DFT results

1. InGa5PAs5 (space group Pm), Zn substituting for Ga (site 4 of 5), 1 in 10: r2SCAN meta-GGA lattice constant a 6.971 Å, lattice constant b 4.024 Å, lattice constant c 9.916 Å, mean distance from the doped site to its 4 nearest neighbours 2.448 Å, change in volume per atom -0.202 %
2. Pd6Sn2Te (space group P-62m): r2SCAN meta-GGA lattice constant a 7.453 Å, lattice constant c 3.245 Å
3. intermetallic Au2Cu3InSn6 (space group P-3m1): r2SCAN meta-GGA lattice constant a 4.321 Å, lattice constant c 16.00 Å
4. strontium bismuth oxide (SrBiO3) (space group R3): DFT (PBEsol) lattice constant a 5.992 Å, lattice constant c 15.77 Å, density 7.000 g/cm³, mean distance to the nearest neighbour 2.224 Å, mean distance from Bi to its 6 nearest neighbours 2.259 Å
5. intermetallic Y2IrNi (space group P4/mmm): r2SCAN meta-GGA lattice constant a 4.793 Å, lattice constant c 3.414 Å
6. gallium tin telluride (Ga2SnTe) (space group I-42d), Cd at the Ga position, 12.5% Cd substitution: r2SCAN meta-GGA lattice constant a 6.225 Å, lattice constant c 12.61 Å, mean distance from the doped site to its 4 nearest neighbours 2.802 Å, change in volume per atom 1.847 %
7. zirconium aluminum nitride (Zr3AlN2) (space group P6_3/mmc), Nb at the Zr position (6-fold site), 1-in-24 replacement: r2SCAN meta-GGA lattice constant a 3.219 Å, lattice constant c 19.81 Å, mean distance from the doped site to its 6 nearest neighbours 2.245 Å, change in volume per atom -0.498 %
8. intermetallic CrRh2Pt (space group P4/mmm), Pd at the Rh position, 1-in-16 replacement: r2SCAN meta-GGA lattice constant a 3.822 Å, lattice constant c 3.825 Å, mean distance from the doped site to its 12 nearest neighbours 2.723 Å, change in volume per atom 0.380 %